With DFT-r2SCAN, we obtain for Ag3TaS4 [P-43m] a formation energy per atom of -0.5 eV per atom.